DFT results

[DD-PBE0 on HSE06 geometries] diamond cubic Si (Fd-3m), Se on Si's site, charge +1, spin 1/2, about Td symmetry, nucleus: Si with 4 Si at 2.36 Å, 5.83 Å from the atom with the most spin, mean of 12 alike: Voronoi atomic spin population ρ = 0.006 electrons
[DFT-HSE06] zinc-blende ZnS (F-43m), vacancy of Zn, in its lowest form at each charge (remark: not checked against measurements): diagonal component of the isotropic elastic dipole tensor, P_11 = P_22 = P_33 (charge state -2, E_F at VBM, positive for lattice expansion) = -3.4 eV
[r²SCAN+rVV10] bare Mo(110), reaction Mo(cht)(CO)3 → Mo(cht)(CO)3* (between the inhibitors; Mo(cht)(CO)3 = tricarbonyl(cycloheptatriene)molybdenum) at a full inhibitor layer of (dimethylamino)trimethylsilane (bound by SiMe3(NMe2) → SiC5H14N* + ½ H2; 2.0 per nm²), 1.54 nm² cell (remark: not checked against measurements; the inhibitors move aside, over an unknown barrier; the top may be a constrained point on the way into the layer): E_TS relative to the separated reactants = -0.25 eV, activation barrier from the adsorbed state = 0.34 eV
[RPBE] pseudomorphic Re on Pt(110) (remark: the same calculation in r2SCAN+rVV10 missed its lab check on wetting; the program warned about an electronic state): formation energy per atom of monolayer 2 relative to the unstrained bulk metal = 0.02 eV, formation energy per atom of monolayer 3 relative to the unstrained bulk metal = -0.24 eV
[scalar-relativistic PBE0] an isolated pair of neutral Fe and Zr atoms, lowest electronic state found, relative to the separate atoms (remark: not checked against measurements): energy relative to the separated atoms at R = 0.6 Å = 943.9 eV, energy relative to the separated atoms at R = 0.7 Å = 525.5 eV, energy relative to the separated atoms at R = 0.8 Å = 288.7 eV, energy relative to the separated atoms at R = 0.9 Å = 162.8 eV, energy relative to the separated atoms at R = 1 Å = 93.56 eV, energy relative to the separated atoms at R = 1.1 Å = 53.65 eV
[transition-state theory on rev-vdW-DF2] single Al atom adsorbed on the pristine β-Mo2N(001) surface (remark: the same calculation in r2SCAN+rVV10 missed its lab check on barriers): adatom hop rate per path along the easy diffusion direction at 25 °C = 0.11 s⁻¹, adatom hop rate per path along the easy diffusion direction at 100 °C = 64 s⁻¹, adatom hop rate per path along the easy diffusion direction at 250 °C = 93000 s⁻¹, adatom hop rate per path along the easy diffusion direction at 400 °C = 5.3e+06 s⁻¹
[HSE06-D3(BJ)//r²SCAN+rVV10] amorphous HfO2 with 6.7 OH per 100 Å² of surface, inhibitor layer of tris(dimethylamino)(methyl)silane (bound by SiMe(NMe2)3 + H* → SiC5H15N2* + C2H7N), 1.19 nm² cell (remark: r2SCAN+rVV10 missed its lab check on layers' densities and losses; one patch of a glass that a learned potential made; this layer may not form): saturated surface coverage, with filling stopped when sites run out or the energy gain per further molecule is more than 0.5 eV below that of the first = 1.7 molecules per nm²
[transition-state theory on rev-vdW-DF2//r²SCAN+rVV10 (no better than guessing on published processes)] bare W(110) vs. methylated amorphous SiO2 standing in for SiOCH, σ(Si-CH3) = 2.8 nm⁻², σ(OH) = 1.4 nm⁻², initial uptake of tetrakis(dimethylamido)hafnium after the inhibitor trimethoxy(propyl)silane (100 Pa; a layer with a one-molecule gap in each cell wherever it stays), precursor at 10 Pa (remark: this method missed its lab check on sticking probabilities; first steps on ideal surfaces, not a film's selectivity; one patch of a glass that a learned potential made; the slab may have a lower form; this approach missed its lab check on selectivity): log10 of the uptake selectivity for W(110) over SiOCH (ratio of rates) at 150 °C = 0.0